First-principles data

compound & system & theory & remark & ⟨ICOHP⟩ of H–Zr bonds, added H bound to 2 Zr [eV] & average covalent bond order ICOBI between H and Zr for newly added H bonded to 2 Zr \\
\hline
H adsorbed on clean ZrN(100), coverage 19.1 nm⁻² & 0.84 nm² cell & r2SCAN+rVV10 & a rebuilt layer, which a real surface needn't reach; from a provisional projection & -2.23 & 0.40 \\